DFT results

We ran GGA-PBEsol on triclinic SiO$_2$ (P1) and found that its static permittivity is 3. As measured, SiO2 (amorphous, fused quartz) has a static permittivity of 3.9 (at 1 MHz).